First-principles data

HSE06 run on alpha-GaN, oxygen substitutional on nitrogen neighboring the gallium vacancy, charge +1, spin 3/2, about Cs symmetry, nucleus: Ga with 4 N at 1.93 to 1.95 Å, 1.93 Å from the atom with the most spin (remark: a state with opposed spins is lower; the ground state is unsure; the isotropic part lacks core polarization) finished: ⁶⁹Ga A-tensor eigenvalue of least magnitude = -33.0 MHz, ⁶⁹Ga principal hyperfine coupling constant (second largest in magnitude) = -33.6 MHz, principal value of A(⁶⁹Ga) with the greatest magnitude = -33.9 MHz